First-principles data

film of SrO(100) [Fm-3m] on ZnS(110) [F-43m] / r2SCAN+rVV10 with HSE06 band edges / ΔEv (SrO relative to ZnS) -0.483 eV / ΔEc (SrO relative to ZnS) 0.888 eV
film of MnSe(100) [Fm-3m] on Cu3TaSe4(100) [P-43m] / r2SCAN+rVV10 with HSE06 band edges / ΔEv (MnSe relative to Cu3TaSe4) 0.979 eV / ΔEc (MnSe relative to Cu3TaSe4) 0.782 eV
Pnma LaYO3(100) on F-43m CdSe(110), fit 2 / r2SCAN+rVV10 with HSE06 band edges / ΔEv (LaYO3 relative to CdSe) -1.39 eV / ΔEc (LaYO3 relative to CdSe) 3.57 eV
film of KMgF3(100) [Pm-3m] on Y2Si2O7(110) [C2/m] / r2SCAN+rVV10 with HSE06 band edges / ΔEv (KMgF3 relative to Y2Si2O7) -2.21 eV / ΔEc (KMgF3 relative to Y2Si2O7) 0.972 eV